DFT results

Calculations on an N atom (in C11H24HfN3; bonded to 2 C and Hf, and to Hf of the surface) of reacted HfCp(NMe2)3 (turned into C11H24HfN3 (with H from the slab, on Hf and O)) on hydroxylated monoclinic HfO2(001) surface (7.6 bridging OH/nm²) (θ = 0.95 nm⁻²) with HSE06 ΔSCF on r2SCAN+rVV10 geometries (remark: its lab check passed, but had no case like this; other products may be lower) yield a N 1s BE (vs. E_vac of the adsorbate-free surface, one-point calibration to experiment) of 403.46 eV.

With r2SCAN ΔSCF on r2SCAN+rVV10 geometries, we obtain for an N atom (in C8H25HfN4; bonded to H, 2 C and Hf) of reacted Hf(NMe2)4 (turned into C8H25HfN4 (with H from the slab, on O)) on Si0.5Ge0.5(100), with OH on each dimer's Si and H on its Ge, on alternate sides of the row (coverage 0.82 per nm²) (remark: its lab check passed, but had no case like this; one random arrangement of the alloy; other products may be lower) a N 1s BE (vs. E_vac of the adsorbate-free surface, one-point calibration to experiment) of 404.20 eV.